First-principles data

* Si3S7 (P1): r²SCAN+rVV10 net magnetic moment 0.00 μB per atom
* orthorhombic CrIrSi₂ (Pna2₁, No. 33): r2SCAN meta-GGA (remark: the magnetic order is undecided) net magnetic moment 0.00 μB per atom
* Bi4Co3IO14 (Cm): r²SCAN+U net magnetic moment 0.09 μB per atom
* orthorhombic Mg₄Mn₃Ga₃ (Cmcm, No. 63): r2SCAN meta-GGA net magnetic moment 0.00 μB per atom
* orthorhombic W₂Ga (Cmcm, No. 63): r2SCAN meta-GGA net magnetic moment 0.00 μB per atom
* monoclinic BiRh₃S₆ (P2/c, No. 13): r²SCAN+rVV10 net magnetic moment 0.00 μB per atom
* orthorhombic LaZnO₂ (Pmm2, No. 25): r2SCAN meta-GGA net magnetic moment 0.00 μB per atom
* trigonal GdO (P3̄m1, No. 164): r2SCAN meta-GGA net magnetic moment 0.00 μB per atom
* orthorhombic Sr₂Cu₃Co₂N₃ (Pmmm, No. 47): r2SCAN meta-GGA (remark: the magnetic order is undecided) net magnetic moment 0.05 μB per atom
* monoclinic Mn₂Fe₅GaN₈ (Cm, No. 8): r2SCAN meta-GGA net magnetic moment 0.19 μB per atom
* orthorhombic ZrC₂N₄ (Pca2₁, No. 29): r²SCAN+rVV10 net magnetic moment 0.00 μB per atom
* tetragonal KBa₄Bi₃O (I4/mcm, No. 140): r²SCAN+rVV10 net magnetic moment 0.00 μB per atom